Computed values

Formula & Symmetry & Case & Theory & Remark & Result \\
\hline
GaAl3P4 & P-43m & K on Ga's site, an ordered alloy & DD-RSH-CAM & - & distance from the K atom to its nearest neighbour, P (charge +1) 2.86 Å; displacement of the K atom from the lattice site (charge +1) 0.62 Å; distance from the K atom to its nearest neighbour, P (charge 0) 2.80 Å; displacement of the K atom from the lattice site (charge 0) 0.61 Å; distance from the K atom to its nearest neighbour, P (charge -1) 2.74 Å; displacement of the K atom from the lattice site (charge -1) 0.48 Å \\
indium aluminum phosphide (InAl$_{3}$P$_{4}$) & No. 215 & K$_{\mathrm{Al}}$, ordered alloy & DFT-HSE06 & this charge state isn't settled & distance from the K atom to its nearest neighbour, P (charge -2) 2.84 Å; displacement of the K atom from the lattice site (charge -2) 0.48 Å \\